DFT results

[DFT-PBEsol] tetragonal NbO (P4/nmm): electronic DOS in a window of about ±0.2 eV centered on the Fermi energy = 0.706 states/eV per atom, average band velocity magnitude at EF = 3.492 10⁵ m/s
[DFT (LDA)] PdPt2Ni4 (C2/m): electronic DOS in a window of about ±0.2 eV centered on the Fermi energy = 1.665 states/eV per atom, electron spin polarization in an energy window around EF = -57.72 %, largest local spin magnetic moment μ_spin = 0.695 μ_B
[hybrid DFT (HSE06)] tetragonal Fe6InGe (P4/mmm), under +1.5% shear between [110] and [001] (remark: doubtful: it relaxed to a cell whose proportions differ from the given one's by over 8%): electronic DOS in a window of about ±0.2 eV centered on the Fermi energy = 0.412 states/eV per atom, electron spin polarization in an energy window around EF = -49.98 %, largest local spin magnetic moment μ_spin = 3.180 μ_B, strain energy Es = 0.941 meV per atom, σ_shear = 1.426 GPa
[SCAN] TaRu4Ge3 (I4/mmm): electronic DOS in a window of about ±0.2 eV centered on the Fermi energy = 0.745 states/eV per atom
[hybrid DFT (HSE06)] cubic Sc2RuPt (Fm-3m): electronic DOS in a window of about ±0.2 eV centered on the Fermi energy = 0.143 states/eV per atom
[rSCAN] cubic TaRhCu4 (F-43m): electronic DOS in a window of about ±0.2 eV centered on the Fermi energy = 0.283 states/eV per atom
[rev-vdW-DF2] trigonal SnPtS3Te (P3m1), uniaxial strain ε = +0.8% along [11-20]: electronic DOS in a window of about ±0.2 eV centered on the Fermi energy = 0.392 states/eV per atom, strain energy Es = 0.176 meV per atom, uniaxial stress (tension positive) = 0.531 GPa
[DFT (r2SCAN)] orthorhombic Ti3InO (Cmcm), pressure: 3 GPa: electronic DOS in a window of about ±0.2 eV centered on the Fermi energy = 0.550 states/eV per atom
[DFT (r2SCAN)] Rb2MoF6 (P-3m1), on the lattice of Cs2MoF6 (remark: doubtful: the cells may be in different spin or electronic states, so their differences needn't come from the stated change): electronic DOS in a window of about ±0.2 eV centered on the Fermi energy = 0.904 states/eV per atom, electron spin polarization in an energy window around EF = 100 %, largest local spin magnetic moment μ_spin = 1.742 μ_B
[hybrid DFT (HSE06)] half-Heusler HoNiBi: electronic DOS in a window of about ±0.2 eV centered on the Fermi energy = 1.629 states/eV per atom, electron spin polarization in an energy window around EF = -83.17 %, largest local spin magnetic moment μ_spin = 3.514 μ_B
[hybrid DFT (HSE06)] Cu3Au-type HfIr3, pressure: 2 GPa: electronic DOS in a window of about ±0.2 eV centered on the Fermi energy = 0.478 states/eV per atom, average band velocity magnitude at EF = 6.207 10⁵ m/s, modulus of rigidity (Hill average) = 196.8 GPa, Young's modulus (Voigt–Reuss–Hill average) = 489.5 GPa, elastic modulus C11 = 505.1 GPa, elastic modulus C12 = 224.1 GPa
[DFT-PBEsol] orthorhombic Ta5Rh (Cmmm), +3% [100] uniaxial strain, lateral dimensions fixed (remark: doubtful: the average over energy may be far from the value at the Fermi level itself, and can even change the other way): electronic DOS in a window of about ±0.2 eV centered on the Fermi energy = 0.729 states/eV per atom
[revTPSS] Ti4VC2N3 (R3m): electronic DOS in a window of about ±0.2 eV centered on the Fermi energy = 0.343 states/eV per atom
[DFT (r2SCAN)] Mo3Au5 (Cmmm), at 6 GPa: electronic DOS in a window of about ±0.2 eV centered on the Fermi energy = 1.119 states/eV per atom
[SOGGA] tetragonal CoFe3Ni4 (P4/mmm), under +3% shear between [100] and [001]: electronic DOS in a window of about ±0.2 eV centered on the Fermi energy = 0.753 states/eV per atom, electron spin polarization in an energy window around EF = -45.34 %, largest local spin magnetic moment μ_spin = 2.523 μ_B
[vdW-DF] monoclinic CuP2WSe6 (C2) (remark: doubtful: a missing or small moment may come from starting with too little spin, or none): electronic DOS in a window of about ±0.2 eV centered on the Fermi energy = 0.583 states/eV per atom